DFT results

AlI3 on Al3Ta(110) with Al termination and an Cl precoverage of 8.6 per nm², slab cell with a surface area of 1.4 nm² by rev-vdW-DF2 (remark: the surface itself rearranges; the layer rearranges into a lower form than its reference; the layer has a lower arrangement that the search missed; may include a further rebuilding of the surface) -> Al–I bond length in the adsorbate 2.52 angstrom